Within optB88-vdW//rev-vdW-DF2, BOH(a) → OH(a) + B(a) on the Mo(321) facet (remark: the same calculation in rev-vdW-DF2 missed its lab check) is found to have a forward activation barrier from the adsorbed reactant of 0.64 eV.

the elementary step CCHCHC(C)O* + * → CCHCHCO* + C* on Ir(211) was studied in RPBE//rev-vdW-DF2 (remark: the barrier may be far too high, as the path may not begin at the reactant's lowest pose), where its forward activation barrier from the adsorbed reactant equals 0.95 eV.

Within r2SCAN+rVV10//rev-vdW-DF2, the decomposition of chemisorbed or physisorbed CH3CH(CH2)CH2 to surface-bound CH3C(CH2)CH2 and H on Al/Ir-terminated IrAl(110) (remark: the same calculation in rev-vdW-DF2 missed its lab check) is found to have a forward activation barrier from the adsorbed reactant of 0.64 eV.

Within rev-vdW-DF2, the reaction RhO(Me-amd)* → Rh(Me-amd)* + O* on Rh(111) (Me-amd: N,N'-dimethylacetamidinate) (remark: this method missed its lab check) is found to have a forward activation barrier from the adsorbed reactant of 0.39 eV.

Within RPBE//rev-vdW-DF2, Ru(CO)(ads) → Ru(ads) + CO(ads) on Ru(10-15) (remark: an earlier saddle may be higher; the top lies below the separated reactants or products) is found to have a forward activation barrier from the adsorbed reactant of 0.26 eV.

Within r2SCAN+rVV10//rev-vdW-DF2, cleavage of hydrogen from surface-bound CNH2, with CNH and H both staying adsorbed, on C54-TiSi2(111) terminated by silicon (remark: the same calculation in rev-vdW-DF2 missed its lab check) is found to have a forward activation barrier from the adsorbed reactant of 1.06 eV.

Within RPBE//rev-vdW-DF2, the reaction cyclo[CH2CH2CH2CH2CH]* → cyclo[CH2CH2CH2CHCH]* + H* on N/Ti-terminated TiN(100) is found to have a forward activation barrier from the adsorbed reactant of 1.07 eV.